{"formula": "the aqueous cleavage of the Si-C bond of SiF3-CH3 (a cluster model of a low-k organosilicate) by HF2⁻", "case": "no further explicit waters, etchant at 1 mol/L, associative path", "xc": "ωB97M-V/SMD//B3LYP-D4", "remark": "this method missed its lab check; the change with temperature is unreliable; with so few waters the separated reactants lie too high, so the etchant seems too reactive", "Gibbs energy barrier at 80 °C (largest rise from the reactants or any minimum reached first) [kJ/mol]": 115.3, "log10 of the Eyring rate per bond in s⁻¹ (80 °C, 1 mol/L of etchant)": -4.2}